1. gallium adatom on hafnium (0001): DFT (PBEsol) (remark: the same calculation in r2SCAN+rVV10 missed its lab check on barriers) hopping diffusion barrier in the easiest direction 0.252 eV
2. hydroxylated α-cristobalite SiO2(101) with 4.9 single silanols per nm², reaction O-TaCl4* + AlHMe2 → O-TaHCl3* + AlMe2Cl (ligand swap with a co-reactant; following O-H* + TaCl5 → O-TaCl4* + HCl; the grafted Ta is bonded to one O and one OH of the surface), A = 1.63 nm² per surface cell: transition-state theory on RPBE//r2SCAN+rVV10 (remark: not checked against measurements; the saddle may be that of another motion; this method's largest rise lies between other states) log10 of the rate constant of crossing the barrier in s⁻¹ (from the adsorbed state, 100 °C) 11.1, log10 of the rate constant of crossing the barrier in s⁻¹ (from the adsorbed state, 200 °C) 11.5, log10 of the rate constant of crossing the barrier in s⁻¹ (from the adsorbed state, 300 °C) 11.7, log10 of the rate constant of crossing the barrier in s⁻¹ (from the adsorbed state, 400 °C) 11.9
3. surface step H2* → 2 H* over mixed Al/Sc-terminated Al3Sc(111) carrying 8.6 CH3 per nm², in-plane cell area 1.16 nm²: r2SCAN+rVV10//rev-vdW-DF2 (remark: not checked against measurements) reaction energy (each species adsorbed separately) -0.54 eV
4. Ge dangling bond (backed by two O and one Ge) with P in place of the Ge near the interface of GeO2 on Ge(001) (model 2), within non-crystalline GeO2, 1.2 Å from interface no. 1: HISS (remark: one site in one model; the defect moves or rebonds away from this site; its depth differs with its charge; the same calculation in HSE06 missed its lab check) transition level above valence band of Ge (+2/0) 0.24 eV
5. HfAl in Cmcm, added Hf atom, having taken the site of one Al, which it pushed off: LAK + defect scattering theory (remark: not checked against measurements; less reliable, as a host atom has left its site; may depend on the cell's size) residual resistivity in the dilute limit (averaged over directions) 47.9 μΩ cm per at.%
6. RuCl4 adsorbed on Ru/Si-terminated CsCl-type RuSi(110) precovered with 4.1 I per nm², in-plane cell area 0.97 nm²: rev-vdW-DF2 (remark: the layer rearranges into a higher form than its reference, and a lower one may exist; an adsorbed state may be short-lived) net Bader charge on the adsorbate -1.22 e, work function change on adsorption 0.91 eV, highest harmonic wavenumber of the adsorbate 325 cm-1
7. planar-constrained hexagonal h-GaN with 8.33% of the cations replaced by Mg and 8.33% by Sn, fully relaxed, single Ga40Mg4Sn4N48 SQS: HSE06 on r2SCAN+rVV10 geometries (remark: this method missed its lab check) calculated band gap (counting any defect levels) 2.19 eV
8. Sb_6 cluster on a 1T-PtSe2 monolayer, non-reacted adsorption configuration: rev-vdW-DF2 (remark: the same calculation in r2SCAN+rVV10 missed its lab check; the flat form isn't level) energy of the heaped or upright form less the flat-lying form -1.55 eV
9. indium zinc oxide (amorphous, 5 In per 1 Zn), O atom (bonded to 3 In; 1.79 Å from the defect) at interstitial H (charge -1; as a hydroxyl; nearest metals Zn at 2.5 Å, In at 2.6 Å, In at 2.9 Å, In at 2.9 Å and In at 3.0 Å): HSE06 on r2SCAN geometries (remark: such values missed their lab check; a learned potential made the glass; it may ionize in a larger cell; metals trap two of the electrons, and in HSE06 such forms are almost never as stable as charge +1) quadrupole coupling C_Q of ¹⁷O 4.03 MHz
10. gallium zinc oxide (amorphous, 1 Ga per 1 Zn), 12 O atoms (those within 4 Å of the defect) at an O vacancy (charge 0; the missing O was bonded to 3 Ga; nearest metals Ga at 1.5 Å, Ga at 1.9 Å, Ga at 2.1 Å, Zn at 3.2 Å and Zn at 3.6 Å): DFT (r2SCAN) (remark: not checked against measurements; a learned potential made the glass; includes a lasting rearrangement of the glass) mean initial-state O 1s binding-energy shift (relative to the same atoms without the defect) -0.14 eV
11. aqueous reaction H5FO9Si6 (SMILES F[Si]12O[SiH]3O[SiH]4O[SiH](O3)O[SiH](O[SiH](O4)O1)O2) + H2O → H7FO10Si6 (SMILES O[SiH]1O[SiH]2O[SiH](O1)O[SiH]1O[SiH](O2)O[Si](O)(F)O1), 1 M undissociated species in pure water, implicit solvent only: LC-ωPBE-D3(BJ)/SMD//B3LYP-D4 (remark: checked against only a few measurements) Gibbs energy of reaction at 25 °C 12.7 kJ/mol
12. the gas-phase protolysis Rh(CH3O)2Cl + CH3OH → Rh(CH3O)3 + HCl: transition-state theory with Eckart tunneling on ωB97M-V//ωB97X-D3(BJ) (remark: this method missed its lab check on rates) log10 of the reaction probability per collision (100 °C, high-pressure limit) -11.9, log10 of the reaction probability per collision (200 °C, high-pressure limit) -10.5, log10 of the reaction probability per collision (300 °C, high-pressure limit) -9.6, log10 of the reaction probability per collision (400 °C, high-pressure limit) -8.9
13. atomic H adsorbed on Rh(211) precovered with 1.7 (MeCp) per nm², in-plane cell area 1.78 nm²: rev-vdW-DF2 (remark: this method missed its lab check on clean surfaces; the layer has a lower arrangement that the search missed; the clean surface's cell may differ in width) change in adsorption energy from the clean surface (positive if weaker) -0.05 eV
14. polar orthorhombic (Pca21) HfO2 with Ca on 6.25% of the cation sites and compensating vacancies on 3.12% of the O sites, (001) film at -2% biaxial strain, one quasi-random Hf30Ca2O62 cell, uniform polarization reversal with oxygen crossing the cation planes, through Pbcm: r2SCAN+rVV10 (remark: not checked against measurements) switching barrier 133.6 meV per formula unit, energy of the reversed state relative to the start, with the dopants left in place 0.0 meV per formula unit, spontaneous polarization (half the charge switched along c) 64.1 μC/cm²
15. a-InGaZnO (In:Ga:Zn = 5:1:3), H on metal at an O vacancy holding one H (charge +1): DFT (r2SCAN) (remark: such values missed their lab check, which had only other elements; a learned potential made the glass; some sites aren't minima in HSE06; some sites include a lasting rearrangement of the glass) size of the quadrupole coupling C_Q of ²H (mean over 18 sites) 0.054 MHz, size of the quadrupole coupling C_Q of ²H (lowest of 18 sites) 0.032 MHz, size of the quadrupole coupling C_Q of ²H (highest of 18 sites) 0.070 MHz, scatter (1σ) of the size of the quadrupole coupling C_Q of ²H (over 18 sites) 0.010 MHz, size of the quadrupole coupling C_Q of ²H (mean over the 3 sites where it's bonded to 1 Ga and 1 Zn) 0.062 MHz, size of the quadrupole coupling C_Q of ²H (mean over the 5 sites where it's bonded to 2 In) 0.058 MHz
16. EtOH adsorbed on Cu(100), with half a layer of Cl in fourfold hollows (c(2×2)), molecularly adsorbed at 0.99 per nm²: rev-vdW-DF2 (remark: not checked against measurements) adsorption energy (negative if bound) -0.25 eV
17. thermal ALD of Ni on Ni(111) using NiCl2 and N2H4, doses: 10 Pa for 2 s then 100 Pa for 10 s, with 5 s purges: a mean-field microkinetic model on r2SCAN+rVV10//rev-vdW-DF2 (worse than guessing on published processes) (remark: this model missed its lab check; growth may be false or begin too cold, as the functionals may put it too far downhill; saturation is unsure, as dense layers rebuild the surface) lowest temperature of the ALD window (scanned from 50 to 400 °C) 250 °C, highest temperature of the ALD window (scanned from 50 to 400 °C) 400 °C
18. the gas-phase dissociation Cr(CO)5(OH2)⁻ (in loosely held pieces) → Cr(CO)4(OH2)⁻ + CO: ωB97M-V//ωB97X-D3(BJ) (remark: not checked against measurements) dissociation energy at 0 K 1.74 eV
19. 6-cation-layer free-standing (001) slab of C2/m θ-Al2O3, indexed with a = 11.8 Å, b = 2.9 Å, c = 5.6 Å, slab cell relaxed in plane, per-area values normalized to the as-cut area, no adsorbates: HSE06 on r2SCAN+rVV10 geometries (remark: not checked against measurements) surface energy (mean of both faces) 1.86 J/m2
20. indium zinc oxide (amorphous, 1 In per 1 Zn), Zn atom (bonded to 4 O at 1.91 to 2.03 Å), pristine, quenched model 5: DFT (r2SCAN) (remark: such values missed their lab check; a learned potential made the glass) quadrupole coupling C_Q of ⁶⁷Zn 15.8 MHz, field-gradient asymmetry η 0.56
21. diffusion of the interstitial N along the (211) twin boundary in C11b WSi2: DFT (PBEsol) (remark: not checked against measurements) migration barrier (along [1-20]) 1.11 eV, migration barrier (along [21-5]) 1.11 eV, migration barrier in the easiest direction minus the bulk's 0.25 eV, migration barrier in the easiest direction minus the bulk's, plus the segregation energy -1.53 eV
22. the reaction Ir(cod)(Cp)* + O* → Ir(cyclo[CCH2CH2CHCHCH2CH2CH])(Cp)* + OH* on Ir(111) precovered with 7.4 O per nm², 1.61 nm² cell, cod: 1,5-cyclooctadiene: harmonic transition-state theory on r2SCAN+rVV10//rev-vdW-DF2 (remark: the same calculation in rev-vdW-DF2 missed its lab check on clean surfaces' barriers; the barrier may be too high, as the path starts above the reactants' lowest state; may be too fast, as any rise to the separated fragments isn't counted) log10 of the forward rate constant in s⁻¹ (200 °C, per site at unit coverages) -2.8, log10 of the forward rate constant in s⁻¹ (300 °C, per site at unit coverages) 0.2, log10 of the forward rate constant in s⁻¹ (400 °C, per site at unit coverages) 2.3
23. titanium silicide (TiSi2) in Cmcm, orthorhombic, decohesion between adjacent (100) planes, C49 phase with a < c < b, cleaved so that one atomic plane's atoms go partly to each side, leaving 1 Ti and 1 Si per cell on top of one surface and 1 Ti and 3 Si per cell on the other: PBEsol on rescaled r2SCAN geometries (remark: not checked against measurements; this cut was chosen for its relaxed work, and a flat one may break fewer bonds) rigid work of separation (both faces together, unrelaxed) 4.85 J/m², peak traction (in rigid separation, estimated at r2SCAN's peak opening) 31.5 GPa
24. gaseous Zn(NHMe)2, name: bis(methylamido)zinc: binary-encounter-Bethe (BEB) theory on G0W0 levels//ωB97X-D3(BJ) (remark: not checked against measurements) electron energy at the peak of the ionization cross section 82 eV
25. SiH3N(CH3)2 adsorbed on Si-terminated MnP-type RhSi(011) (axes b < a < c) precovered with 3.8 N(CH3)2 per nm², 1.58 nm² cell: rev-vdW-DF2 (remark: an adsorbed state may be short-lived; it may split as it lands) C-N bond length within the adsorbate 1.46 Å, N-Si bond length within the adsorbate 1.73 Å, longest Si-H bond length within the adsorbate 1.50 Å
26. BP/MoSSe bilayer with BP on top and MoSSe ordered S-Mo-Se from the bottom, in AbA Ca stacking, anion positions in capital letters, lowest plane first, strained to remove the lattice mismatch: optB86b-vdW (remark: not checked against measurements; sensitive to the choice of valence shells) energy relative to AbA Bc stacking 45.06 meV per unit cell, interlayer spacing between the facing atomic planes 3.649 Å
27. a Ge vacancy near the interface of SiO2 on Si0.75Ge0.25(110) strained to Si, 6.8 Å into the Si0.75Ge0.25 from interface 1, at a site bonded to 1 Ge + 3 Si: hybrid DFT (HSE06) (remark: one site in one model; the defect moves or rebonds away from this site) net spin moment (charge state -3) 1 μB, shortest distance across the vacancy, Si-Si (charge state -3) 2.41 Å, largest Hirshfeld spin of one atom, on Si (charge state -3) 0.19 μB
28. a-InGaZnO (In:Ga:Zn = 1:3:2), O atom (bonded to 2 Ga and 1 Zn; 3.71 Å from the defect) at an O vacancy with one H 2.2 Å away (charge -1; as H on metal; the missing O was bonded to 3 Ga; the metals nearest to the vacant site are Ga at 1.6 Å, Ga at 1.6 Å, Ga at 2.5 Å, Ga at 3.2 Å and Ga at 3.3 Å): DFT (r2SCAN) (remark: not checked against measurements; a learned potential made the glass; metals trap two of the electrons, and in HSE06 such forms are almost never as stable as charge +1; without the cell's charged background, about 0.2 eV higher per unit of positive charge; with the core hole its sign may differ) initial-state O 1s binding-energy shift (relative to its element's mean in the defect-free film) 0.43 eV, initial-state O 1s binding-energy shift (relative to the same atom without the defect) -0.09 eV
29. Ge(111) surface with each topmost Ge atom bonded to one Br atom, etch step (*Ge)3GeBr + H(g) → (*Ge)2GeHBr + *Ge• (H• breaking the Ge-Ge back bond), simulation cell of 1.25 nm²: transition-state theory on r2SCAN+rVV10 (remark: this method missed its lab check on barriers; a lower path may exist; for an etchant aimed at that atom, though a free one may go elsewhere; semilocal DFT tends to lower or remove radicals' barriers; the saddle may be that of another motion) log10 of the rate of crossing the barrier in s⁻¹ (from the gas at 1 Torr, per free site, 25 °C) 2.1, log10 of the rate of crossing the barrier in s⁻¹ (from the gas at 1 Torr, per free site, 250 °C) 3.5, log10 of the rate of crossing the barrier in s⁻¹ (from the gas at 1 Torr, per free site, 600 °C) 4.2
30. rutile TiO2 in P42/mnm, Mg on Ti's site next to interstitial H, charge -1: DFT (r2SCAN) Bader charge of O (one atom 1.1 Å from the defect's centre) -1.35 e, Bader charge of O (one atom 1.8 Å from the defect's centre) -1.18 e, Bader charge of O (one atom 2.2 Å from the defect's centre) -1.19 e, Bader charge of Ti (one atom 2.5 Å from the defect's centre) 2.32 e, Bader charge of O (one atom 2.5 Å from the defect's centre) -1.18 e, Bader charge of O (one atom 2.7 Å from the defect's centre) -1.18 e
31. a-InGaZnO (In:Ga:Zn = 1:3:6), O atom (bonded to 2 Ga and 1 Zn; 3.66 Å from the defect) at an O vacancy (charge 0; the missing O was bonded to 1 Ga and 3 Zn; nearest metals Ga at 1.4 Å, Zn at 1.7 Å, Zn at 1.8 Å, Zn at 2.5 Å and Zn at 3.5 Å): LAK on r2SCAN geometries (remark: such values missed their lab check; a learned potential made the glass) quadrupole coupling C_Q of ¹⁷O 5.52 MHz
32. monoclinic HfO2 in P21/c, Mg on Hf's site next to a vacancy of O, on the O site with 3 Hf neighbours at a mean 2.08 Å, net spin 1 μB at charge -1 and 0 μB at charge -2, in a metastable form at charge -2: HISS (remark: the host also self-traps holes; such values missed their lab check) emission width at 0 K (hole capture at charge -2) 0.52 eV